Calculated properties

amorphous InGaZnO4 of low density (5.24 g/cm³), O atom (neighbours Ga at 1.79 Å (which has 4 O), In at 2.10 Å (5 O), In at 2.21 Å (5 O); 2.0 Å from the defect) at an O vacancy holding one H (charge -1; as H on metal; the missing O was bonded to 1 In, 1 Ga and 1 Zn; nearest metals Ga at 1.8 Å, Zn at 2.1 Å, In at 2.3 Å, Zn at 2.9 Å and Zn at 3.2 Å)
functional: HSE06 on r2SCAN geometries
remark: such values missed their lab check; a learned potential made the glass; it may ionize in a larger cell; metals trap two of the electrons, and in HSE06 such forms are almost never as stable as charge +1
¹⁷O quadrupolar coupling constant C_Q: 5.82 MHz
ηQ: 0.63